DFT results

Q: What does BEEF-vdW give for CuPd<sub>5</sub>ReTi [Immm] (remark: doubtful: it includes the strain energy of another functional's geometry)?
A: The energy of mixing from Ti2Pd5Cu and Re2Pd5Cu in the I4/mmm structure is -4.186 meV/atom.